First-principles data

triclinic C16H4F6P2Se2 in P-1, No. 2; r²SCAN+rVV10 (remark: doubtful: the cell isn't fully relaxed); hole conductivity effective mass (directional harmonic mean) 2.233 m_e
rhombohedral Ga2Al5As7 in R3m, No. 160; PBEsol; hole conductivity effective mass (directional harmonic mean) 0.198 m_e
orthorhombic Mg2CdS2Te in Cmc21, No. 36; PBEsol (remark: doubtful); hole conductivity effective mass (directional harmonic mean) 0.518 m_e
BeTe in F-43m; PBEsol; hole conductivity effective mass (directional harmonic mean) 0.274 m_e
triclinic C9H5N in P-1, No. 2, at 1 GPa; rVV10; hole conductivity effective mass (directional harmonic mean) 2.653 m_e
BeCdSi2As4 in I-4; PBEsol; hole conductivity effective mass (directional harmonic mean) 0.192 m_e
monoclinic SnWO5 in C2, No. 5, +3% uniaxial strain along [010]; LDA; hole conductivity effective mass (directional harmonic mean) 3.062 m_e
monoclinic In2ScAlO6 in C2/m, No. 12; vdW-DF2; hole conductivity effective mass (directional harmonic mean) 1.381 m_e
orthorhombic ordered Mo0.75W0.25S2 in Imm2, No. 44; r²SCAN+D3(BJ); hole conductivity effective mass (directional harmonic mean) 0.714 m_e
triclinic C5H10N10O2 in P-1, No. 2, at 0.5 GPa; rVV10 (remark: doubtful: the cell isn't fully relaxed); hole conductivity effective mass (directional harmonic mean) 4.693 m_e
monoclinic Na4MgSi2Se6 in C2, No. 5, -3% uniaxial strain along [100]; PBEsol (remark: doubtful); hole conductivity effective mass (directional harmonic mean) 1.186 m_e
monoclinic BaSrSn2Se4 in P2/m, No. 10; GLLB-SC (remark: doubtful); hole conductivity effective mass (directional harmonic mean) 0.376 m_e
monoclinic Sc2Bi2Sb2Te9 in Cm, No. 8; rev-vdW-DF2; hole conductivity effective mass (directional harmonic mean) 0.227 m_e
orthorhombic red lead (Pb3O4) in Pbam, No. 55, +1% biaxial strain in the (001) plane, other dimensions held; optB88-vdW; hole conductivity effective mass (directional harmonic mean) 0.837 m_e
tetragonal BeZn4Se5 in I-4, No. 82; GLLB-SC; hole conductivity effective mass (directional harmonic mean) 0.313 m_e
hexagonal lithium borocarbide (LiBC) in P63/mmc, No. 194; LDA (VWN); hole conductivity effective mass (directional harmonic mean) 0.618 m_e
hexagonal lanthanum oxide, +2% uniaxial strain along [11-20]; PBEsol (remark: doubtful); hole conductivity effective mass (directional harmonic mean) 1.485 m_e
orthorhombic perovskite strontium zirconate in Pnma, No. 62, +3% biaxial strain in the (100) plane; PBEsol; hole conductivity effective mass (directional harmonic mean) 0.806 m_e; strain energy E_s 20.99 meV/atom; mean in-plane stress (negative in compression) 7.782 GPa
triclinic C10H12N4O5S in P1, No. 1; HSE06+D3 (remark: doubtful); hole conductivity effective mass (directional harmonic mean) 5.521 m_e
tetragonal Tl2TeCl4Br2 in I4/mmm, No. 139; OFR2; hole conductivity effective mass (directional harmonic mean) 2.176 m_e
Sb4N6O in Pnnm; PBEsol; hole conductivity effective mass (directional harmonic mean) 4.106 m_e; polycrystalline shear modulus in the Voigt-Reuss-Hill approximation 20.19 GPa; Young's modulus (Voigt–Reuss–Hill average) 54.20 GPa; Poisson's ratio ν_H in the Hill approximation 0.342; polycrystalline longitudinal sound velocity 4.503 km s⁻¹
In5AlAs2P4 in P1; PBEsol; hole conductivity effective mass (directional harmonic mean) 0.155 m_e
monoclinic Ag2CdSiSe3Te in Cm, No. 8; r2SCAN; hole conductivity effective mass (directional harmonic mean) 0.837 m_e
MnF2 in P4/nbm; HSE06 (remark: doubtful); hole conductivity effective mass (directional harmonic mean) 8.245 m_e